At the optB88-vdW//rev-vdW-DF2 level, the elementary step Si3H8(ads) → SiH3SiH2(ads) + SiH3(ads) on MnP-structured RhSi(011) (cell axes b < a < c) terminated by Si, at Si precoverage of 12.6 nm⁻² (1.58 nm² cell) (remark: the same calculation in rev-vdW-DF2 missed its lab check on clean surfaces' barriers; the search may have missed a lower arrangement of the layer; it binds differently on the clean surface; the clean surface's value is doubtful) shows a ΔEa,app (covered − clean), with gas-phase reference states of 0.31 eV.
At the PBEsol on rescaled r2SCAN geometries level, a free-standing 1.08 nm diameter [2-1-10] nanowire of NbSi2 (P6222) (30 atoms per repeat, as Nb10Si20) (remark: this method missed its lab check on elements' work functions; partly reconstructed from the ideal cut) shows a workfunction ϕ of 4.33 eV.
According to transition-state theory with Eckart tunneling on PW6B95-D3(BJ)//ωB97X-D3(BJ), the gas-phase reaction SiH3N(CH3)2 + CH3SH → SiH3SCH3 + HN(CH3)2 (remark: the same calculation in ωB97M-V missed its lab check on rates; part of the path wasn't followed, so the barrier may be higher) has a log₁₀ of the rate coefficient in cm³ molecule⁻¹ s⁻¹ at 100 °C in the high-pressure limit of -24.1, a log₁₀ of the rate coefficient in cm³ molecule⁻¹ s⁻¹ at 200 °C in the high-pressure limit of -22.1, a log₁₀ of the rate coefficient in cm³ molecule⁻¹ s⁻¹ at 300 °C in the high-pressure limit of -20.8 and a log₁₀ of the rate coefficient in cm³ molecule⁻¹ s⁻¹ at 400 °C in the high-pressure limit of -19.8.
According to r²SCAN, an O atom (bonded to 3 In; 2.69 Å from the defect) at interstitial H (charge +1; as a hydroxyl; nearest metals In at 2.6 Å, In at 2.7 Å, In at 2.8 Å, In at 2.9 Å and In at 3.1 Å) in amorphous oxide of In and Zn in the atomic ratio 5:1 (remark: such values missed their lab check; a learned potential made the glass) has a NQCC C_Q for ¹⁷O of 5.04 MHz and a quadrupole asymmetry parameter η of 0.30.